Computed values

rhombohedral Co₄Ga₃Mn [R3̄m], neutral Mn vacancy defect (VMn), 32-atom simulation cell | PBEsol (remark: doubtful) | net spin moment of the cell: 12.74 μB